First-principles data

We ran GGA-PBE on an Ag-for-Ge substitution (Ag$_{\mathrm{Ge}}$) in argutite (GeO$_2$) (-2% (001) epitaxial strain, dopant fraction 1/8) (remark: doubtful: the moment doesn't fit the electron count, so bands are partly filled on this k-mesh) and found that its total spin moment m$_s$ of the cell is 0.500 μB and its largest on-site spin moment is 0.184 μB. When a neutral interstitial Cu atom (Cu$_{\mathrm{i}}$) in t-HfO$_2$ (24 atoms/cell) is calculated with LDA+U (remark: doubtful), the total spin moment m$_s$ of the cell is 0.000 μB and the largest on-site spin moment is 0.000 μB. When a Bi-for-Pb substitution (Bi$_{\mathrm{Pb}}$) in PbZnS$_2$ in No. 166 (-4.5% biaxial strain in the (0001) plane (indexed on the ordered cell), 1 in 8) is calculated with LDA (remark: doubtful), the total spin moment m$_s$ of the cell is 0.000 μB and the largest on-site spin moment is 0.000 μB. We ran SCAN on a Sb-for-S substitution (Sb$_{\mathrm{S}}$) (next to 2 Sn and 1 Zr) in ZrSn$_3$S$_8$ in No. 166 (3.12% Sb-doped) (remark: doubtful) and found that its total spin moment m$_s$ of the cell is 1 μB. When a neutral P vacancy (V$_{\mathrm{P}}$) in In$_2$GaPAs$_2$ in No. 156 (24 atoms/cell) is calculated with HSE, the total spin moment m$_s$ of the cell is 0.996 μB and the largest on-site spin moment is 0.084 μB. We ran LDA on As substituting for Se (next to 3 Co and 1 Cu) in CuCo4AlSe8 in F-43m (6.25% As) (remark: doubtful: the moment doesn't fit the electron count, so bands are partly filled on this k-mesh) and found that its total spin moment m$_s$ of the cell is 0.584 μB and its largest on-site spin moment is 0.091 μB. When an In-for-Ge substitution (In$_{\mathrm{Ge}}$) in GeS$_2$ in No. 72 (-2.4% (001) epitaxial strain, dopant fraction 1/12) is calculated with PBE0 (remark: doubtful), the total spin moment m$_s$ of the cell is 0.500 μB and the largest on-site spin moment is 0.123 μB. We ran GGA-PBE on an Ag-for-Mg substitution (Ag$_{\mathrm{Mg}}$) in MgGeN$_2$ in No. 166 (1/7 substitution) and found that its total spin moment m$_s$ of the cell is 0.999 μB and its largest on-site spin moment is 0.239 μB.